First-principles data

AlF(ads) on NiAl(100) with Al termination was studied in detailed balance with unit sticking on optB88-vdW//rev-vdW-DF2 (remark: the same calculation in rev-vdW-DF2 missed its lab check on binding energies), where its log10 of the desorption rate constant in s⁻¹ at 200 °C equals -9.3, its log10 of the desorption rate constant in s⁻¹ at 300 °C equals -4.9 and its log10 of the desorption rate constant in s⁻¹ at 400 °C equals -1.9.

Within RPBE//r2SCAN+rVV10, the reaction O-H* + SiMe3(NHSiMe3) + H2O → O-SiMe3* + SiMe3(NH2) + H2O (first ligand exchange) on α-cristobalite SiO2(101) with 4.9 single silanols per nm² (1.63 nm² cell) (remark: not checked against measurements) is found to have a binding energy of both co-adsorbed molecules before reaction, negative if bound of -0.07 eV, a reaction energy with reactants and products at infinite separation of -0.53 eV, a reaction energy from separated reactants to separated products at the most favorable site found of -0.50 eV, a ΔE (separated reactants → adsorbed products, before desorption) of -0.82 eV and a desorption energy of both products into the gas phase of 0.29 eV.

Al solute at the CSL-matched Mo(110)‖Ti(0001) interface (area per solute 1.05 nm², surface cell ratio 15:14, relative rotation 0.4°, residual Ti strain 1.4% / -0.6%) was studied in RPBE (remark: the same calculation in r2SCAN missed its lab check; an idealized interface, with no sites tried inside the Ti; the partner has distorted; a lower, rearranged form isn't counted; may depend strongly on the coverage; the host has moments that may be an artifact), where its change in ideal work of separation per segregant atom, Rice-Wang thermodynamic model, segregant on the Mo fracture surface (negative if embrittling) equals -0.37 eV.

Within rev-vdW-DF2, Ir(EtCp)(chd) adsorbed on Ir(111) precovered with 5.6 CO per nm² (1.61 nm² cell, chd: 1,3-cyclohexadiene) is found to have a Bader net charge Q_ads of 0.44 e, a ΔΦ (after minus before adsorption) of -1.37 eV and a harmonic ν_max of the adsorbate of 3148 cm⁻¹.

Within transition-state theory on r2SCAN+rVV10, the reaction CH3* + H* → CH4(g) (recombinative desorption) at facing atoms of two dimer rows (Ge-CH3 and Ge-H) on otherwise hydrogen-covered germanium (001)-(2×1) surface (2.56 nm² supercell) (remark: this method missed its lab check on barriers) is found to have a log10 of the rate constant in s⁻¹ at 300 °C of -6.4, a log10 of the rate constant in s⁻¹ at 400 °C of -3.5 and a log10 of the rate constant in s⁻¹ at 500 °C of -1.3.

Ru(acac) adsorbed on Al-terminated RuAl(100) precovered with 13.6 O per nm² (1.61 nm² cell, acac: acetylacetonate) was studied in r2SCAN+rVV10//rev-vdW-DF2 (remark: the same calculation in rev-vdW-DF2 missed its lab check on clean surfaces; the surface itself rearranges; the layer rearranges into a lower form than its reference; an adsorbed atom has sunk below the surface; the layer has a lower arrangement that the search missed; the search may have missed a lower arrangement of the layer; may include a further rebuilding of the surface), where its formation energy ΔEf with respect to solid ruthenium and gaseous CH4, H2O and H2 equals 4.16 eV.

Within r2SCAN with semicore states, a Ga atom (bonded to 4 O at 1.81 to 1.85 Å) in amorphous Ga-Zn oxide (Ga:Zn = 1:1) (defect-free, quenched sample 7) (remark: such values missed their lab check; a learned potential made the glass) is found to have a C_Q(⁷¹Ga) of -12.5 MHz.

the elementary step HCOOH* → CHOH* + O* on CO-covered Mo(321) with 9.0 preadsorbed CO per nm² (supercell area of 1.11 nm²) was studied in harmonic transition-state theory on rev-vdW-DF2 (remark: this method missed its lab check on clean surfaces' barriers; the layer rearranges into a higher form than its reference, and a lower one may exist; the layer has a lower arrangement that the search missed; the barrier may be too high, as the path starts above the reactants' lowest state; the search may have missed a lower arrangement of the layer), where its common logarithm of the rate constant of the back reaction in s⁻¹ per site, at 300 °C and unit coverages equals 0.6.

the aqueous cleavage of the Si-H bond of SiH(CH3)2-H (a cluster model of hydrogen-rich SiC or SiCO) by F⁻ (3 further explicit waters, etchant at 1 mol/L, associative path) was studied in ωB97M-V/C-PCM//B3LYP-D4 (remark: this method missed its lab check; in ωB97M-V/SMD it lies below a neighboring minimum, so is no barrier from that side), where its G(TS2) − G(separated reactants) for the Si–H bond-breaking step at 25 °C equals 97.2 kJ mol⁻¹.

the reaction N2H4* → 2 NH2* on Ru(10-15) precovered with 2.4 Me-amd per nm² (1.69 nm² cell, Me-amd: N,N'-dimethylacetamidinate) was studied in RPBE//rev-vdW-DF2 (remark: any barrier to entering the layer is left out), where its Ea,app (from the gas-phase reactant) equals 0.11 eV.

Within RPBE//r2SCAN+rVV10, the reaction 1/2 N2(g) → N(surface) on N-covered Ag(111) at a coverage of 13.9 N atoms/nm², starting from the clean surface (0.86 nm² supercell) (remark: r2SCAN+rVV10 missed its lab check; a rebuilt layer, which a real surface needn't reach; the slab may be too thin) is found to have an avg. reaction energy, zero to current coverage of 3.10 eV and a mean ΔE_rxn from 10.4 nm⁻² up to this coverage of 3.36 eV.

One impact of a neutral 25 eV F atom on single layer of MoS2 (0° incidence along the surface normal, b = 1.44 Å and b = 1.89 Å for two top-layer S atoms, Ts = 0 K, when the projectile feels the largest force) was studied in r2SCAN molecular dynamics (remark: one trajectory, not a mean), where its net force on the projectile equals 12.1 eV/Å, its rNN(projectile–Mo) equals 1.72 Å, its projectile depth below the topmost host atom (negative if above) equals 0.85 Å and its projectile kinetic energy Ek equals 17.26 eV.

Within PBE0-D3(BJ)/SMD//B3LYP-D4, the aqueous reaction Br2 + Al(OH)2(AsH2)(H2O) → AsH2Br + AlBr(OH)2(H2O) (undissociated molecules at 1 mol/L in pure water, no explicit solvent) (remark: checked against only a few measurements) is found to have a free-energy change ΔG from reactants to products at 25 °C of -258.2 kJ mol⁻¹.

a regular aluminum–oxygen bond near the interface of amorphous Al2O3 on SnO(001) (0.4 Å into the amorphous Al2O3 from interface 1, total charge 0, reaction: Al-O + HF → Al-F + H-O) was studied in r2SCAN+rVV10 (remark: one path at one site in one model; the bonds that change differ from those named; an end point may not be fully relaxed; may include a change elsewhere in the stack; more than one step, with one saddle converged; HSE06 and r2SCAN have different tops; not checked against measurements), where its Ea,rev equals 1.49 eV.

Within rev-vdW-DF2, Ni(CH2CHCH2)2 adsorbed on Si-terminated NiSi2(111) precovered with 5.2 I per nm² (1.15 nm² cell) is found to have a Bader net charge Q_ads of -1.12 e, a ΔΦ (after minus before adsorption) of -0.46 eV and a harmonic ν_max of the adsorbate of 3135 cm⁻¹.

Within r²SCAN, an In atom (bonded to 5 O; to 6 O without the defect; 2.54 Å from the defect) at an O vacancy (charge 0; the missing O was bonded to 2 In and 1 Zn; nearest metals Zn at 1.7 Å, In at 2.1 Å, In at 2.5 Å, Zn at 2.7 Å and In at 3.0 Å) in indium zinc oxide (amorphous, 5 In per 1 Zn) (remark: not checked against measurements; a learned potential made the glass; it may ionize in a larger cell; with the core hole its sign may differ) is found to have an initial-state ΔBE(In 1s) vs. the In mean in the defect-free film of 0.21 eV and an initial-state In 1s core-level shift (CLS) from the same atom's binding energy in the pristine structure of 0.67 eV.

An In atom (neighbours O at 2.00, 2.03, 2.04 and 2.16 Å; nearest metal Ga at 3.07 Å; 2.23 Å from the defect) at an O vacancy (charge +2; the missing O was bonded to 4 In; nearest metals In at 2.2 Å, In at 2.5 Å, In at 2.6 Å, In at 2.7 Å and In at 3.1 Å) in amorphous oxide with a metal composition of In:Ga:Zn = 3:1:1 was studied in HSE06 on r2SCAN geometries (remark: such values missed their lab check, which had only other elements; a learned potential made the glass), where its ¹¹⁵In quadrupolar coupling constant C_Q equals 451 MHz and its η (EFG) equals 0.81.

Within r²SCAN, interstitial carbon (C_{i}) diffusion in N5Ta4 (I4/m) (on the way C takes a site of N and pushes that atom out, at the highest saddle for diffusion along [001], C next to 1 N) is found to have a Bader charge on C of -0.25 e and a Bader atomic volume of carbon of 8.7 Å³.

the protonolysis reaction InH2(CH3)(g) + H2(g) → InH3(g) + CH4(g) was studied in transition-state theory with Eckart tunneling on ωB97M-V//ωB97X-D3(BJ) (remark: this method missed its lab check on rates), where its log10 of the bimolecular rate constant in cm³/(molecule·s) at 100 °C (high-pressure limit) equals -31.9, its log10 of the bimolecular rate constant in cm³/(molecule·s) at 200 °C (high-pressure limit) equals -28.0, its log10 of the bimolecular rate constant in cm³/(molecule·s) at 300 °C (high-pressure limit) equals -25.3 and its log10 of the bimolecular rate constant in cm³/(molecule·s) at 400 °C (high-pressure limit) equals -23.4.

the aqueous reaction S(O)2(OH)(OOH) + H16OSi10 (SMILES O[SiH]1[SiH]2[SiH2][SiH]3[SiH2][SiH]([SiH2]2)[SiH2][SiH]1[SiH2]3) → H2SO4 + H16O2Si10 (SMILES O[SiH]1O[SiH]2[SiH2][SiH]3[SiH2][SiH]([SiH2]2)[SiH2][SiH]1[SiH2]3) (1 molar in pure water, molecules treated as undissociated, explicit solvent omitted) was studied in r2SCAN-D4/SMD//B3LYP-D4 (remark: checked against only a few measurements), where its free-energy change ΔG from reactants to products at 25 °C equals -502.3 kJ mol⁻¹.

Within HSE06 on r2SCAN geometries, an O atom (neighbours Ga at 1.83 Å (which has 4 O), Ga at 1.85 Å (4 O), Ga at 1.86 Å (5 O); 2.79 Å from the defect) at an O vacancy (charge +2; the missing O was bonded to 2 Ga; nearest metals Ga at 2.5 Å, Ga at 2.9 Å, Ga at 3.2 Å, Ga at 3.4 Å and Ga at 3.6 Å) in am-Ga2O3 (remark: such values missed their lab check; a learned potential made the glass; includes a lasting rearrangement of the glass) is found to have a ¹⁷O NMR quadrupolar coupling parameter C_Q of 6.72 MHz and a η (EFG) of 0.37.

N_i at a pure-edge threading dislocation with b = 1/3⟨11-20⟩ in CSi (P63mc) (4H crystal, dislocation running along [0001], b = 1/3⟨11-20⟩, plane of glide (1-100), energetically preferred core of those found, line coverage of one defect per 10.1 Å) was studied in r²SCAN, where its dNN(N), bulk, q = 0 equals 1.38 Å, its Löwdin atomic charge on N in the bulk (q = 0) equals -0.73 e, its Hirshfeld magnetic moment of N in the bulk in charge state 0 equals 0.10 μ_B and its ΔV_rel (bulk, q = 0) equals 11.4 Å³.

Within HSE06 + one-dimensional multiphonon theory, antimony at the nitrogen position in wurtzite AlN (P63mc) (spin state with total moment 3 μB for defect charge +3 and 2 μB for defect charge +2) (remark: the spin is unsure; other routes probably dominate; the repulsion is overstated; such values missed their lab check badly, and real capture can be far faster) is found to have a hole capture cross-section σp at room temperature via direct multiphonon emission, defect charge q = +2 before capture of 1.6e-22 cm², a hole capture cross-section σp at 150 K via direct multiphonon emission, defect charge q = +2 before capture of 3.6e-24 cm², a hole capture cross-section σp at 450 K via direct multiphonon emission, defect charge q = +2 before capture of 9.5e-22 cm², a direct multiphonon hole capture coefficient at room temperature for the defect in charge state +2 of 1.5e-15 cm³/s and an apparent activation energy Eσ for hole capture at charge +2, from the cross-section near 300 K of 0.12 eV.

Interstitial Cl in GaAlSb2 (P-4m2) (an ordered alloy) was studied in r2SCAN+rVV10 with HSE06 band edges (remark: a lower state may be missing), where its highest stable defect charge state equals 1 e and its minimum stable charge state equals -1 e.